In2AlN3 (space group Cmc21), Zn on In's site by the study of a defect (r²SCAN, against HSE06's band edges, with one trapped carrier's self-interaction removed) -> energy of formation of the defect with the Fermi energy at the gap centre, in the growth limit that favours it 1.52 eV
SnGe7Te8 (space group R3m, no. 160), interstitial O atom (O_i) by the study of a defect (r²SCAN+rVV10, against HSE06's band edges) -> energy of formation of the defect with the Fermi energy at the gap centre, in the growth limit that favours it 1.37 eV, energy to form the interstitial from its elemental reservoir at a mid-gap Fermi level -1.46 eV
V2Te2O9 (space group Fdd2), Sn on Te's site by the study of a defect (r²SCAN, against HSE06's band edges) -> energy of formation of the defect with the Fermi energy at the gap centre, in the growth limit that favours it 2.25 eV
MoCu2O4 (space group Fddd, no. 70), Ta incorporated on the Mo sublattice (TaMo) by the study of a defect (r²SCAN, against HSE06's band edges) -> energy of formation of the defect with the Fermi energy at the gap centre, in the growth limit that favours it 1.16 eV
Ca2Ge7O16 (space group P-4b2, no. 117), Ca self-interstitial (Ca_i) by the study of a defect (r²SCAN, against HSE06's band edges, with one trapped carrier's self-interaction removed) -> energy of formation of the defect with the Fermi energy at the gap centre, in the growth limit that favours it -0.96 eV, energy to form the interstitial from its elemental reservoir at a mid-gap Fermi level -5.60 eV
CuAg2PS4 (space group I-4, no. 82), interstitial Co atom (Co_i) by the study of a defect (r²SCAN, against HSE06's band edges) -> energy of formation of the defect with the Fermi energy at the gap centre, in the growth limit that favours it 2.41 eV, energy to form the interstitial from its elemental reservoir at a mid-gap Fermi level 1.48 eV
Ag3SbS4 (space group Pmn21), interstitial O by the study of a defect (r²SCAN, against HSE06's band edges) -> energy of formation of the defect with the Fermi energy at the gap centre, in the growth limit that favours it 1.80 eV, energy to form the interstitial from its elemental reservoir at a mid-gap Fermi level -0.08 eV
B-Nb2O5 (space group C2/c), interstitial Fe by the study of a defect (r²SCAN, against HSE06's band edges) -> energy of formation of the defect with the Fermi energy at the gap centre, in the growth limit that favours it -2.66 eV, energy to form the interstitial from its elemental reservoir at a mid-gap Fermi level -2.66 eV
Ga2CuAgO4 (space group P-6m2, no. 187), interstitial B atom (B_i) by the study of a defect (r²SCAN, against HSE06's band edges) -> energy of formation of the defect with the Fermi energy at the gap centre, in the growth limit that favours it 5.28 eV, energy to form the interstitial from its elemental reservoir at a mid-gap Fermi level 0.89 eV
Sc2O3 (space group R-3c), Zn on Sc's site by the study of a defect (r²SCAN, against HSE06's band edges, with one trapped carrier's self-interaction removed) -> energy of formation of the defect with the Fermi energy at the gap centre, in the growth limit that favours it 0.13 eV
Ga3AsTe2Se (space group Cm), Zn on Ga's site by the study of a defect (r²SCAN+rVV10, against HSE06's band edges, with one trapped carrier's self-interaction removed) -> energy of formation of the defect with the Fermi energy at the gap centre, in the growth limit that favours it 0.51 eV
In2Ag2Se3S (space group C2, no. 5), Cd incorporated on the In sublattice (CdIn) by the study of a defect (r²SCAN+rVV10, against HSE06's band edges) -> energy of formation of the defect with the Fermi energy at the gap centre, in the growth limit that favours it 0.67 eV